MnAu<sub>3</sub> (Cmmm) | DFT (PBEsol) (remark: not the ground state) | cell volume per atom: 16.5 A^3/atom
CuSnZn<sub>2</sub>O<sub>4</sub> (C2/m), -0.75% biaxial strain in the (001) plane | DFT (PBE) | a-axis lattice constant: 11.66 Å | unit-cell parameter b: 3.275 Å | cell length c: 6.305 Å | mass per unit volume: 5.938 g/cm³ | ⟨d<sub>NN</sub>⟩: 1.956 Å | minimum distance from Sn to its nearest neighbors: 2.124 Å
TlAsF6 (R-3) | HSE06@PBE | calculated direct gap E<sub>g</sub>,dir: 6.378 eV
NiAs-type CrSb (P63/mmc), +3.6% biaxial strain in the (10-10) plane, other dimensions held | DFT (PBEsol) | magnetic moment per atom: 1.41 Bohr magnetons per atom